Calculated properties

1. IrTa in Pmma, J ∥ [001] on (110), single crystal, Fuchs-Sondheimer-type diffuse surfaces with p = 0: PBEsol + a Boltzmann size-effect model (remark: not checked against measurements; its bulk resistivity comes from a calculation that missed its lab check; the lattice has imaginary phonons at 295 K in one or more functionals) thin-film resistivity at 295 K and 5 nm thickness 32.6 uOhm cm, thin-film resistivity at 295 K and 10 nm thickness 29.3 uOhm cm, thin-film resistivity at 295 K and 20 nm thickness 27.6 uOhm cm